First-principles data

formula & space group & system & functional & remark & result \\
\hline
PdAu₄Cu₃Sn₄ & C2/m & -1.2% uniaxial strain along [001] & DFT (PBE) & - & density of states within about 0.4 eV of the Fermi level 0.337 states/eV per atom \\
In₃Li₅O₄ & C2/m & - & r2SCAN meta-GGA & - & density of states within about 0.4 eV of the Fermi level 0.162 states/eV per atom \\
Ta₃VW₂N₆ & Pmm2 & - & r2SCAN meta-GGA & - & density of states within about 0.4 eV of the Fermi level 0.338 states/eV per atom \\
Ta₂W₃VC₆ & Cm & - & DFT (PBEsol) & - & density of states within about 0.4 eV of the Fermi level 0.535 states/eV per atom \\
CoNi₂Al₃ & P4/mmm & -1% biaxial strain in the (001) plane & DFT (PBEsol) & - & density of states within about 0.4 eV of the Fermi level 0.507 states/eV per atom; largest spin moment on one atom 0.000 μB; energy relative to the unstrained cell 0.756 meV/atom; mean in-plane stress, positive in tension -0.992 GPa \\
NbMo₃S₈ & P6̄m2 & +0.75% uniaxial strain along [0001] & DFT-LDA & - & density of states within about 0.4 eV of the Fermi level 0.190 states/eV per atom \\
lithium niobite & P6̄m2 & - & DFT (PBE) & doubtful & density of states within about 0.4 eV of the Fermi level 0.469 states/eV per atom \\
MnGa & Pm3̄m & on the lattice of MnNi & DFT (PBE) & doubtful & density of states within about 0.4 eV of the Fermi level 1.631 states/eV per atom \\